Task: estimate the HSE06 on r²SCAN geometries result for a Ga atom (bonded to 4 O at 1.83 to 1.87 Å) in amorphous GaZnO_x (Ga/Zn = 1/5) (defect-free, quenched sample 4) (remark: such values missed their lab check; a learned potential made the glass).
Answer: ⁷¹Ga quadrupolar coupling constant C_Q -16.0 MHz

Task: estimate the PBEsol result for amorphous Co$_{65}$W$_{35}$ (a-Co$_{65}$W$_{35}$) (melt-quenched, begun with parallel moments) (remark: not fully relaxed; a learned potential made the glass).
Answer: approximate fraction of the projected DOS at the Fermi energy on Co atoms 79 % and approximate fraction of the projected DOS at the Fermi energy on W atoms 21 %

Task: estimate the r2SCAN result for an O atom (bonded to 2 In and 2 Zn; 3.71 Å from the defect) at interstitial H (charge +1; as a hydroxyl; nearest metals In at 2.4 Å, Zn at 2.4 Å, In at 2.7 Å, Zn at 2.7 Å and In at 2.7 Å) in amorphous InZnO_x (In/Zn = 1/1) (remark: not checked against measurements; a learned potential made the glass; without the cell's charged background, about 0.2 eV higher per unit of positive charge; with the core hole its sign may differ).
Answer: initial-state contribution to the O 1s binding energy shift from the average over O atoms in the defect-free film 0.60 eV and initial-state O 1s core-level shift (CLS) from the same atom's binding energy in the pristine structure 0.18 eV

Task: estimate the HSE06 result for a Zn atom (bonded to 4 O at 1.93 to 2.15 Å; 3.7 Å from the defect's centre; 1.1 Å into the amorphous InGaZnO4 from the interface) at an O vacancy with added H (charge +3; 2.4 Å into the amorphous InGaZnO4 from the interface) in a stack of a-SiO$_{2}$/a-InGaZnO$_{4}$ stack (model 2) (remark: one small model of the interface; includes a wider rearrangement of the stack; an unsure alignment; atoms move off their sites; the passivant doesn't stay bonded at the defect).
Answer: Zn IAO charge (ground state) 1.53 e

Q: What does rev-vdW-DF2 give for CN* on Al/Ru-terminated RuAl(110) (1.01 nm² cell) (remark: not checked against measurements)?
A: The mean formation energy per adsorbate at 10.9 per nm², referenced to CH$_{4}$(g), NH$_{3}$(g) and H$_{2}$(g) is 2.54 eV and the mean formation energy per adsorbate at 11.8 per nm², referenced to CH$_{4}$(g), NH$_{3}$(g) and H$_{2}$(g) is 2.73 eV.

Task: estimate the r²SCAN+rVV10 result for the band of the Ir-C stretch of CH2 bonded to C and Ir (one mode per cell) at the reacting site before the step Et* + H* → C2H6 (earlier: C2H6 dissociates at a bond to H) on bare Ir(111) (1.0 nm² cell).
Answer: average bond length for the stretching mode 2.131 Å, Cartesian interatomic force constant along the bond 6.2 eV/Å² and participation of the named motion in the band 77 %

Task: estimate the PBEsol on HSE06 geometries result for an O vacancy with added Cl (charge +1; 0.6 Å into the orthorhombic Hf0.5Zr0.5O2 from the interface; nearest its centre are Cl at 0.0 Å, Zr at 2.4 Å and Hf at 2.5 Å) in a stack of o-Hf$_{0.5}$Zr$_{0.5}$O$_{2}$(100) on a-SiO$_{2}$ (remark: atoms' shifts narrowly missed their lab check; one small model of the interface; the alloy is an ordered stand-in).
Answer: initial-state Hf 4f binding energy shift due to the defect, for a single atom 2.8 Å from the defect centre 0.35 eV, defect-induced O 1s core-level binding energy shift (initial-state approximation, single atom at 2.9 Å from the defect centre, 3rd highest in value of 3 groups there) 0.13 eV, defect-induced ΔE$_{B}$(O 1s) (initial state, one atom 2.9 Å from the defect center, 2nd highest of 3 distinct values there) 0.28 eV, initial-state O 1s binding-energy shift caused by the defect (mean over 3 atoms 2.9 Å from the defect's centre, the highest in value of 3 sorts there) 0.35 eV, initial-state Si 2p binding energy shift due to the defect, for a single atom 2.9 Å from the defect centre 0.41 eV and initial-state O 1s binding energy shift due to the defect, for a single atom 3.1 Å from the defect centre 0.22 eV

Task: estimate the binary-encounter-Bethe (BEB) theory on G0W0 levels//ωB97X-D3(BJ) result for gaseous CBr2 (name: dibromomethylene) (remark: not checked against measurements).
Answer: Maxwellian EII rate coefficient at kT_e = 2 eV 3.3e-16 m³/s, Maxwellian EII rate coefficient at kT_e = 3 eV 2.7e-15 m³/s, Maxwellian EII rate coefficient at kT_e = 5 eV 1.7e-14 m³/s and Maxwellian EII rate coefficient at kT_e = 10 eV 8.1e-14 m³/s

Task: estimate the HSE06 result for the Ge$_{\mathrm{Si}}$–K$_{\mathrm{i}}$ complex in low quartz (silicon dioxide) (charge 0, spin 1/2, about C1 symmetry, nucleus: O with 1 Si at 1.59 Å and 1 Ge at 1.84 Å, 1.84 Å from the atom with the most spin) (remark: this charge is never the stable one).
Answer: smallest-magnitude principal value of the ¹⁷O hyperfine tensor -107 MHz, ¹⁷O principal hyperfine coupling constant (middle by magnitude) -107 MHz, principal component of A(¹⁷O) with the largest absolute value -190 MHz and core contribution to the ¹⁷O Fermi contact term 21.2 MHz

Q: What does PBEsol on rescaled r²SCAN geometries give for a substrate-free layer, 1.28 nm thick, parallel to the (100) plane of nickel monosilicide (NiSi) in Pnma (20 atomic layers, both faces Si-terminated and cut 0.87 Å above the next Ni layer, with 5.4 N atoms/nm² adsorbed in an ordered layer on the top face) (remark: not checked against measurements; partly reconstructed from the ideal cut)?
A: The surface binding energy per adsorbed N atom with respect to ½ N$_{2}$ (negative if favourable, not ZPE-corrected) is -0.27 eV.

Task: estimate the TASK result for an interfacial N dangling bond backed by three Ga, with F added, in SiO$_{2}$ on the polar faces of GaN (1.1 Å into the GaN from interface 2, the N face, (000-1), of GaN against SiO2) (remark: one site in one model; a metastable level in HSE06; a lower structure may be missing; the carrier is trapped on other atoms nearby; the same calculation in HSE06 missed its lab check).
Answer: (+1/0) charge transition level above the VBM of GaN 0.09 eV

Task: estimate the HSE06 on r²SCAN geometries result for a Zn atom (bonded to 4 O at 1.91 to 2.09 Å) in amorphous Ga-Zn oxide (Ga:Zn = 1:2) (defect-free, quenched sample 5) (remark: such values missed their lab check; a learned potential made the glass).
Answer: QCC C_Q for Zn-67 -14.3 MHz

Q: What does r²SCAN with HSE06 band edges give for the Co$_{\mathrm{i}}$ defect in hexagonal lanthanum(III) oxide in P$\bar{3}$m1 (in the growth that favours it most, with chemical potentials relative to the elements of 0 eV for Co) (remark: a lower state may be missing; not checked against measurements)?
A: The formation energy (charge +3, Fermi level at VBM) is -3.54 eV, the formation energy (charge +2, Fermi level at VBM) is -2.36 eV, the formation energy (charge +1, Fermi level at VBM) is -0.15 eV, the formation energy (charge 0, Fermi level at VBM) is 3.81 eV, the formation energy (charge -1, Fermi level at VBM) is 7.63 eV and the formation energy (charge -2, Fermi level at VBM) is 12.56 eV.

Q: What does PBEsol on r²SCAN geometries give for Ru on Ta's site in TaB2 in P6/mmm (remark: not checked against measurements)?
A: The solution energy of Ru relative to bulk Ru and bulk Ta is 2.06 eV.

Task: estimate the ωB97M-V//ωB97X-D3(BJ) result for gaseous La(NH2)(NMe2) (name: amido(dimethylamido)lanthanum) (remark: not checked against measurements).
Answer: first adiabatic ionization energy 4.62 eV

Q: What does r²SCAN-D4//ωB97X-D3(BJ) give for the gas-phase ligand exchange Rh(CH2CHCH2)(CO)2 + Ga(CH3)3 → Rh(CH3)(CO)2 + Ga(CH2CHCH2)(CH3)2 (remark: not checked against measurements)?
A: The heat of reaction ΔH at 298 K is 161.1 kJ mol⁻¹.